Computed values

## a-InGaZnO4, O atom (bonded to 3 In and 1 Zn; 2.62 Å from the defect) at interstitial H (charge -1; as H on metal; nearest metals Zn at 1.7 Å, In at 2.1 Å, Zn at 2.9 Å, Ga at 3.0 Å and In at 3.2 Å)
HSE06 on r2SCAN geometries results
remark: such values missed their lab check; a learned potential made the glass; usually not the lowest form at this charge; includes a lasting rearrangement of the glass
electric quadrupole coupling constant C_Q of the O-17 nucleus: 2.27 MHz